{"compound": "orthorhombic titanium tantalum phosphide (TiTa2P)", "space_group": "#63", "method": "r²SCAN", "bulk modulus B0 [GPa]": 197}